MnCo2Sn3 (Cmmm) was studied in r²SCAN+rVV10, where its magnetization M equals 0.73 μB/atom.